2H-NbSe2, Ru atom occupying a Nb lattice site (Ru_Nb), 1 in 8; r²SCAN+D3(BJ) (remark: doubtful); ΔE_sub: 0.93 eV
TiNi2Si3 (I4/mmm), Zn atom occupying a Ni lattice site (Zn_Ni) (5-fold site), 1 in 16; MACE-MPA-0 (machine-learned potential); ΔE_sub: 2.59 eV